Computed values

Compound, Symmetry, Case, Method, Remark, Substitutional energy [eV]
rhombohedral Y3In3TiS8, "R-3m, rhombohedral", "selenium on the sulfur site (5-fold site), 1 in 16", DFT-HSE06, doubtful: it includes the strain energy of another functional's geometry, 0.22
rhombohedral WTi2Si2C5, "R3m, rhombohedral", "nitrogen on the carbon site (site 3 of 5), 1 in 20", DFT-HSE06, -, -2.46
rhombohedral gallium(II) sulfide, "R-3m, rhombohedral", "tellurium on the gallium site, 1 in 14", r2SCAN+rVV10, -, 4.06
Y6As5S, C2/m, "Gd substituting for Y (site 2 of 2), 1 in 18", DFT-r2SCAN, -, 0.17
cubic MnNi3S4, "P-43m, cubic", "arsenic on the sulfur site, 1 in 16", DFT-r2SCAN, -, 0.99
cubic Cu7Sn, "Fm-3m, cubic", "antimony on the tin site, 1 in 4", DFT-PBEsol, doubtful, 0.27
MgPd3O6, Cmmm, "Au substituting for Pd (6-fold site), 1 in 12", optB88-vdW, doubtful: it includes the strain energy of another functional's geometry, 2.00
rhombohedral PbRu2ZrO6, "R3, rhombohedral", "gallium on the lead site, 1 in 4", vdW-DF2, doubtful: it includes the strain energy of another functional's geometry, -0.36
monoclinic ordered GaP0.125As0.875, "Cm, monoclinic", "zinc on the gallium site (site 2 of 8), 1 in 16", WC, doubtful: it includes the strain energy of another functional's geometry, 0.76
tetragonal Ga3AlP2As2, "P-4m2, tetragonal", "zinc on the aluminum site, 1 in 4", mBEEF, doubtful: it includes the strain energy of another functional's geometry, 1.60
trigonal GeSi5C5Sn, "P3, trigonal", "arsenic on the carbon site (site 2 of 3), 1 in 30", DFT-r2SCAN, -, 2.73
tetragonal BeCdSi2As4, "I-4, tetragonal", "aluminum on the cadmium site, 1 in 4", DFT-HSE06, doubtful: it includes the strain energy of another functional's geometry, 0.34
rhombohedral Ti3Ni4, "R-3, rhombohedral", "zirconium on the titanium site, 1 in 12", PET-OMat-S (machine-learned potential), -, 0.03
cubic perovskite BaFeO3, -, "vanadium on the iron site, 1 in 7", DFT-HSE06, doubtful: it includes the strain energy of another functional's geometry, -5.13
rhombohedral Sc2C3N6, "R-3c, rhombohedral", "germanium on the carbon site, 1 in 12", DFT-r2SCAN, -, 2.87
L1₂-ordered Pt3Ag, -, "lutetium on the silver site, 1 in 8", SevenNet-l3i5 (machine-learned potential), -, -4.83